DFT results

BaMg2Sn2 (space group P4/nmm, #129), at the r2SCAN equilibrium geometry | LAK | mean Fermi velocity vF: 9.44 ×10⁵ m/s
SrPtGe (space group P213, #198), at the r2SCAN equilibrium geometry | r2SCAN | mean Fermi velocity vF: 6.24 ×10⁵ m/s
SrPd5 (space group P6/mmm), r2SCAN structure | r2SCAN + SOC | mean Fermi velocity vF: 4.41 ×10⁵ m/s
La2Rh3Si5 (space group Ibam, #72), at the r2SCAN equilibrium geometry, lattice constants ordered c < a < b | HSE06 | mean Fermi velocity vF: 4.22 ×10⁵ m/s
Sr2Pt2Cd (space group Immm), r2SCAN structure, axes a < b < c | HSE06 | mean Fermi velocity vF: 8.29 ×10⁵ m/s
NbIr (space group P4/mmm, #123), at the r2SCAN equilibrium geometry | LAK (remark: the lattice has imaginary phonons at 295 K in one or more functionals) | mean Fermi velocity vF: 7.49 ×10⁵ m/s
ZrVP (space group Pnma, #62), r²SCAN geometry, b < a < c setting | r2SCAN | mean Fermi velocity vF: 3.39 ×10⁵ m/s
SrTl (space group Pm-3m, #221), at the r2SCAN equilibrium geometry | HSE06 | mean Fermi velocity vF: 10.1 ×10⁵ m/s
LiMgPdSb (space group F-43m, #216), at the r2SCAN equilibrium geometry | LAK (remark: the lattice has imaginary phonons at 295 K in one or more functionals) | mean Fermi velocity vF: 6.56 ×10⁵ m/s
CsCl-type HfOs, at the r2SCAN equilibrium geometry | PBEsol | mean Fermi velocity vF: 9.10 ×10⁵ m/s
Y5Ru2 (space group C2/c, #15), r²SCAN geometry, b < c < a setting | r2SCAN + SOC | mean Fermi velocity vF: 2.17 ×10⁵ m/s
KIn4 (space group I4/mmm, #139), at the r2SCAN equilibrium geometry | r2SCAN + SOC | mean Fermi velocity vF: 9.99 ×10⁵ m/s
LuNi4P2 (space group P42/mnm), r2SCAN structure | PBEsol | mean Fermi velocity vF: 2.54 ×10⁵ m/s
Ca2Ir2Si (space group C2/c, #15), r²SCAN geometry, b < c < a setting | HSE06 | mean Fermi velocity vF: 6.19 ×10⁵ m/s
Mo3S3Br (space group R-3, #148), at the r2SCAN equilibrium geometry | LAK | mean Fermi velocity vF: 1.68 ×10⁵ m/s
Hf5Pd9P7 (space group Amm2, #38), DFT-r2SCAN optimised structure, a0 < c0 < b0 | LAK | mean Fermi velocity vF: 2.60 ×10⁵ m/s
NiAs-type PtBi (space group P63/mmc, #194), at the r2SCAN equilibrium geometry | r2SCAN + SOC | mean Fermi velocity vF: 9.15 ×10⁵ m/s
LuCuSn (space group P63mc, #186), at the r2SCAN equilibrium geometry | r2SCAN | mean Fermi velocity vF: 6.47 ×10⁵ m/s
ScRhSi (space group Pnma, #62), r²SCAN geometry, b < a < c setting | LAK | mean Fermi velocity vF: 3.74 ×10⁵ m/s
Pd7Se2 (space group P21/c, #14), r²SCAN geometry, b < a < c setting | r2SCAN + SOC | mean Fermi velocity vF: 2.73 ×10⁵ m/s
hcp Re (space group P63/mmc, #194), at the r2SCAN equilibrium geometry | r2SCAN + SOC (remark: the lattice has imaginary phonons at 295 K in one or more functionals) | mean Fermi velocity vF: 6.38 ×10⁵ m/s
LaOs4Sb12 (space group Im-3, #204), at the r2SCAN equilibrium geometry | HSE06 | mean Fermi velocity vF: 3.11 ×10⁵ m/s
ZrOs (space group Pm-3m, #221), at the r2SCAN equilibrium geometry | r2SCAN | mean Fermi velocity vF: 9.40 ×10⁵ m/s
fcc Cs, at the r2SCAN equilibrium geometry | r2SCAN + SOC | mean Fermi velocity vF: 6.35 ×10⁵ m/s